monoclinic Cs$_{3}$HSe$_{2}$O$_{8}$ in #15 by HSE → calculated E$_{gap}$ 6.1 eV
monoclinic RbBiSiS$_{4}$ in #14 by r2SCAN+rVV10 → calculated E$_{gap}$ 2.3 eV
monoclinic Sr$_{4}$RhH$_{7}$ in #12 by r²SCAN → calculated E$_{gap}$ 0.0 eV
orthorhombic AgAsS$_{3}$ in #62 by HSE → calculated E$_{gap}$ 2.1 eV
Sc4CSe in C2/c by r²SCAN → calculated E$_{gap}$ 0.0 eV
monoclinic Y$_{2}$RhGa$_{2}$ in #12 by r²SCAN → calculated E$_{gap}$ 0.0 eV
monoclinic Pt$_{8}$GaSi$_{2}$ in #12 by r²SCAN → calculated E$_{gap}$ 0.0 eV
orthorhombic La$_{2}$NiRhSn$_{4}$ in #38 by r²SCAN → calculated E$_{gap}$ 0.0 eV
triclinic NaMnVS$_{3}$ in #2 by r²SCAN → calculated E$_{gap}$ 0.1 eV
monoclinic C$_{8}$H$_{3}$Cl$_{2}$FN$_{2}$ in #14 by HSE → calculated E$_{gap}$ 3.7 eV
ScZrCuGa in F-43m by r²SCAN → calculated E$_{gap}$ 0.0 eV
trigonal CsGa(SeO$_{4}$)$_{2}$ in #147 by HSE → calculated E$_{gap}$ 5.3 eV
cubic TaCoIrZn in #216 by r²SCAN → calculated E$_{gap}$ 0.0 eV
triclinic SrMgV(PO$_{4}$)$_{2}$ in #2 by HSE → calculated E$_{gap}$ 3.8 eV
monoclinic Fe$_{2}$OBr$_{3}$ in #12 by HSE → calculated E$_{gap}$ 1.7 eV
trigonal RaFeOsO$_{6}$ in #149 by HSE → calculated E$_{gap}$ 1.3 eV